Calculated properties

At the GGA-PBEsol level, the point defect V_{La} (q = 0) in La2Ni4AgP3 (P-4m2) (30 atoms/cell) shows a mean density of states in a window of roughly ±0.4 eV centred on E_F of 0.599 states/eV per atom.